Calculated properties

Formula, Symmetry, System, Functional, Remark, Surface energy per unit area [J m-2]
orthorhombic NiSO4 (021), #62, -, r2SCAN+U, -, 0.62
cubic Zn2Co3IrS8 (210), #212, no spin, r2SCAN meta-GGA, -, 1.18
rhombohedral Rb2BaTe2O8 (01-18), #166, -, r2SCAN meta-GGA, -, 0.31
orthorhombic FeNiSbAs (010), #31, -, r2SCAN meta-GGA, -, 0.76
monoclinic NaCdInSb2 (100), #10, -, r2SCAN+rVV10, -, 0.39
Hf2Si, Pnma, (101) surface, r2SCAN meta-GGA, -, 1.95
monoclinic Mn3PdF8 (001), #3, -, r2SCAN+U, -, 0.66
monoclinic Ni3Sn4 (10-1), #12, no spin, r2SCAN meta-GGA, -, 1.02
tetragonal Sc4O5 (100), #87, -, r2SCAN meta-GGA, -, 1.35
orthorhombic CoBr2 (101), #62, -, r2SCAN+rVV10, -, 0.26
monoclinic MoCo (110), #11, -, DFT (PBEsol), -, 3.08
cubic Cs3BiTe3 (100), #198, -, r2SCAN+rVV10, -, 0.21
cubic NaSbO3 (100), #221, -, r2SCAN meta-GGA, perhaps lowered by a distortion, 1.21
tetragonal Fe5B3 (213), #140, -, r2SCAN meta-GGA, -, 2.59
hexagonal BaCdPF (10-10), #186, -, r2SCAN meta-GGA, -, 0.53
cubic Fr2Te (211), #225, -, r2SCAN+rVV10, -, 0.26
orthorhombic Co3C (110), #62, -, r2SCAN meta-GGA, -, 2.16
orthorhombic MnGeN2 (110), #33, -, r2SCAN meta-GGA, may be polar, 1.72
trigonal Ta2NbMn3 (10-12), #164, no spin, r2SCAN meta-GGA, -, 3.19
rhombohedral Pd6VSe2S6 (01-12), #146, -, r2SCAN meta-GGA, -, 0.64
monoclinic AsSeS (11-2), #12, -, r2SCAN+rVV10, -, 0.13
tetragonal Ti4MnAl3 (210), #123, -, DFT (PBEsol), -, 2.09
tetragonal Cu2IrMoRe2S8 (001), #121, -, r2SCAN meta-GGA, may be polar, 0.88
tetragonal Ga2GeS (211), #122, -, r2SCAN+rVV10, -, 0.84
tetragonal TiNbFe4Sn2 (111), #123, -, r2SCAN meta-GGA, -, 1.92
TeS2, C2, (310) surface, r2SCAN+D4, may be polar, 0.22
hexagonal WCo3 (11-23), #187, -, r2SCAN meta-GGA, perhaps lowered by a distortion, 2.21
orthorhombic Ca3GeS2 (101), #63, -, r2SCAN meta-GGA, -, 0.50
Mn2Fe3Al3, Immm, (112) surface, r2SCAN meta-GGA, -, 1.95
tetragonal Hf2MnIn (102), #123, -, r2SCAN meta-GGA, -, 1.61
tetragonal Mn4Rh2IrPt (213), #139, -, r2SCAN meta-GGA, -, 2.26
triclinic MgCdAs8 (011), #2, -, r2SCAN+rVV10, -, 0.72